DFT results

substrate-free ZrO2 film with a thickness of 6 cation layers, cut parallel to the (001) plane of the polar Pca21 crystal, 1×2 slab, polar c axis, OH⁻ and H⁺ adsorbed on the positive and negative faces respectively (2 each), 2 La-for-Zr substitution and 1 O vacancy, counts per 53 Å² cell, dopants mid-slab
functional: r2SCAN+rVV10
remark: not checked against measurements; the doped film is only metastable
average effective coordination number of La: 6.0
average La bond length: 2.381 Å
average net Bader charge per La atom: 2.12 e
La–La nearest-neighbour separation: 3.58 Å
minimum distance r_min from La to the O vacancy site: 1.81 Å
mean change of the bond vectors well away from the dopants: 0.16 Å